Computed values

baddeleyite-type HfO2, hydrogen at an interstitial site neighboring interstitial oxygen, lowest-energy configuration for each charge state by r2SCAN (remark: the pair may not be bound; the supercell may bias an open shell's anisotropy; not checked against measurements) -> slope of defect formation energy vs. (001) biaxial tensile strain, charge state +2, Fermi level at VBM -84 meV/%, dE_f/dε (uniaxial stress ∥ [100], tensile ε > 0, q = +2, EF = E_VBM) -4 meV/%
InGaZnO4 (P2/m), gallium antisite on the zinc site neighboring a zinc antisite on the gallium site, ordered cation distribution, stable (not metastable) configuration for each charge state by HSEsol (remark: the supercell may bias an open shell's anisotropy; not checked against measurements) -> slope of defect formation energy vs. (001) biaxial tensile strain, charge state +1, Fermi level at VBM 32 meV/%, dE_f/dε (uniaxial stress ∥ [100], tensile ε > 0, q = +1, EF = E_VBM) 4 meV/%
monoclinic Ga2O3, bismuth substitutional on gallium, lowest-energy configuration for each charge state by HSE06 (remark: the supercell may bias an open shell's anisotropy; not checked against measurements) -> slope of defect formation energy vs. (001) biaxial tensile strain, charge state +1, Fermi level at VBM -230 meV/%, dE_f/dε (uniaxial stress ∥ [100], tensile ε > 0, q = +1, EF = E_VBM) -41 meV/%
MgO (Fm-3m), interstitial oxygen, lowest-energy configuration for each charge state by HSE06 (remark: the supercell may bias an open shell's anisotropy; not checked against measurements) -> biaxial strain coefficient of the defect formation energy ((001) plane, tensile positive), lowest value over all orientations, charge state +1, Fermi energy at the valence-band edge -220 meV/%, upper bound over defect orientations of the formation energy change per unit tensile biaxial strain in the (001) plane, charge +1, Fermi level at VBM -177 meV/%, rate of change of the formation energy with uniaxial-stress tensile strain along [110], q = +1, Fermi energy at the valence band edge, lowest value over orientations -117 meV/%, max. dE_f/dε over orientations (uniaxial stress ∥ [110], tensile ε > 0, q = +1, EF = E_VBM) -63 meV/%
bixbyite In2O3, rhenium substitutional on indium, lowest-energy configuration for each charge state by HSE06 (remark: the supercell may bias an open shell's anisotropy; not checked against measurements) -> biaxial strain coefficient of the defect formation energy ((001) plane, tensile positive), lowest value over all orientations, charge state +3, Fermi energy at the valence-band edge -42 meV/%, upper bound over defect orientations of the formation energy change per unit tensile biaxial strain in the (001) plane, charge +3, Fermi level at VBM -3 meV/%, rate of change of the formation energy with uniaxial-stress tensile strain along [110], q = +3, Fermi energy at the valence band edge, lowest value over orientations -19 meV/%, max. dE_f/dε over orientations (uniaxial stress ∥ [110], tensile ε > 0, q = +3, EF = E_VBM) -1 meV/%
sapphire (Al2O3), carbon substitutional on oxygen neighboring an oxygen vacancy, lowest-energy configuration for each charge state by r2SCAN (remark: the supercell may bias an open shell's anisotropy; not checked against measurements) -> slope of defect formation energy vs. (001) biaxial tensile strain, charge state +1, Fermi level at VBM -173 meV/%, rate of change of the formation energy with uniaxial-stress tensile strain along [100], q = +1, Fermi energy at the valence band edge, lowest value over orientations -97 meV/%, max. dE_f/dε over orientations (uniaxial stress ∥ [100], tensile ε > 0, q = +1, EF = E_VBM) -29 meV/%
Si2N2O (Cmc21), B on Si's site next to interstitial H, in its lowest form at each charge by DD-r²SCAN (remark: the supercell may bias an open shell's anisotropy; not checked against measurements) -> slope of defect formation energy vs. (001) biaxial tensile strain, charge state +1, Fermi level at VBM 230 meV/%, dE_f/dε (uniaxial stress ∥ [100], tensile ε > 0, q = +1, EF = E_VBM) 98 meV/%
α-quartz SiO2 (P3221), beryllium substitutional on silicon, lowest-energy configuration for each charge state by HSEsol (remark: the supercell may bias an open shell's anisotropy; not checked against measurements) -> slope of defect formation energy vs. (001) biaxial tensile strain, charge state -1, Fermi level at VBM -43 meV/%, rate of change of the formation energy with uniaxial-stress tensile strain along [100], q = -1, Fermi energy at the valence band edge, lowest value over orientations -33 meV/%, max. dE_f/dε over orientations (uniaxial stress ∥ [100], tensile ε > 0, q = -1, EF = E_VBM) 1 meV/%
β-Si3N4 (P63/m), hafnium substitutional on silicon, lowest-energy configuration for each charge state by HSE06 (remark: the supercell may bias an open shell's anisotropy; not checked against measurements) -> slope of defect formation energy vs. (001) biaxial tensile strain, charge state -1, Fermi level at VBM -269 meV/%, rate of change of the formation energy with uniaxial-stress tensile strain along [100], q = -1, Fermi energy at the valence band edge, lowest value over orientations -167 meV/%, max. dE_f/dε over orientations (uniaxial stress ∥ [100], tensile ε > 0, q = -1, EF = E_VBM) -25 meV/%
tetragonal GeO2, zinc substitutional on germanium, lowest-energy configuration for each charge state by HSE06 (remark: the supercell may bias an open shell's anisotropy; not checked against measurements) -> slope of defect formation energy vs. (001) biaxial tensile strain, charge state -1, Fermi level at VBM -140 meV/%, dE_f/dε (uniaxial stress ∥ [100], tensile ε > 0, q = -1, EF = E_VBM) -38 meV/%
C-type Y2O3, nickel substitutional on yttrium, lowest-energy configuration for each charge state by HSEsol (remark: the supercell may bias an open shell's anisotropy; not checked against measurements) -> slope of defect formation energy vs. (001) biaxial tensile strain, charge state -1, Fermi level at VBM 71 meV/%, rate of change of the formation energy with uniaxial-stress tensile strain along [110], q = -1, Fermi energy at the valence band edge, lowest value over orientations 11 meV/%, max. dE_f/dε over orientations (uniaxial stress ∥ [110], tensile ε > 0, q = -1, EF = E_VBM) 46 meV/%